According to DFT (r2SCAN), Mn2Ni3O8 (C2/m) has a net magnetic moment μ of 0.77 μB/atom.